Mn2CoNiGe2 (#187), -1% biaxial strain in the (0001) plane by rev-vdW-DF2 => density of states within about 0.2 eV of the Fermi energy 0.781 states/eV per atom, spin polarisation of the electronic states near the Fermi level -20.39 %, maximum site-projected spin moment 2.557 Bohr magnetons, E_strained − E_unstrained 3.308 meV per atom, avg. in-plane stress (+ = tension) -4.072 GPa
TiSiO4 (P2), +2% biaxial strain in the (010) plane by PBE => calculated direct gap E_g,dir 3.698 eV